Simulation summary

VMoO5 (space group Cm), Se substituting for O (next to 1 Mo), 1 in 20 by r²SCAN -> cell length a 9.730 Å, b-axis lattice constant 3.677 Å, lattice parameter c 6.550 Å, mean separation between the doped site and its nearest neighbour (NN) 2.286 Å, lattice volume change on a per-atom basis 6.856 %
AuIn4Sb (space group R-3m) by r²SCAN -> cell length a 4.652 Å, lattice parameter c 26.29 Å, crystal density 7.867 g/cm³, average nearest-neighbor distance ⟨d_NN⟩ 2.888 Å, minimum atomic pair distance r_min 2.847 Å